With r2SCAN with semicore states, we obtain for an O atom (bonded to 1 In, 1 Ga and 1 Zn at 1.84 to 2.07 Å) in amorphous InGaZnO4 (a-InGaZnO4) (quenched structure 2, no defects) (remark: such values missed their lab check; a learned potential made the glass) an oxygen-17 quadrupolar coupling C_Q of 4.36 MHz.